DFT results

r²SCAN gives hexagonal vanadium aluminum carbide (P6₃/mmc, no. 194) (MAX structure, stretched along [101̄0] with every other stress component held at zero) a smallest vanadium–carbon separation at maximum stress between atoms that were neighbours at zero strain of 1.98 Å, a largest separation of initially neighbouring vanadium and carbon atoms at the highest stress reached of 2.45 Å, a shortest Al–Al bond length at peak stress among bonds present in the unstrained crystal of 2.83 Å, a longest Al–Al bond length at peak stress (bonds as defined in the unstrained crystal) of 3.48 Å, a smallest vanadium–aluminum separation at maximum stress between atoms that were neighbours at zero strain of 2.74 Å and a largest separation of initially neighbouring vanadium and aluminum atoms at the highest stress reached of 2.80 Å.